According to the study of adsorption in HSE06 (starting from r²SCAN's structures), the (10-14) face of TiVC2 in R-3m, rhombohedral has a HSE06 ΔE_ads(O) of 0.43 eV.

According to the study of adsorption in HSE06 (starting from r²SCAN+rVV10's structures), the (1110) face of Mg2CdZn2Te5 in I-4m2, tetragonal has a HSE06 ΔE_ads(O) of 1.03 eV, a HSE06 ΔE_ads(S) of 0.35 eV and a HSE06 adsorption energy difference ΔE_O* − ΔE_S* of 0.68 eV.

According to the study of adsorption in HSE06 (starting from r²SCAN's structures), the (110) face of TiPd8 in I4/mmm, tetragonal (slab: large) has a HSE06 ΔE_ads(O) of 1.50 eV, a CO adsorption energy (HSE06) of -1.72 eV and a HSE06 adsorption energy of O relative to that of CO of 3.22 eV.

At the the study of adsorption in HSE06 (starting from r²SCAN+rVV10's structures) level, the (102) face of defect stannite cadmium indium telluride shows a HSE06 ΔE_ads(O) of 1.98 eV, a HSE06 ΔE_ads(S) of 0.10 eV and a HSE06 adsorption energy difference ΔE_O* − ΔE_S* of 1.88 eV.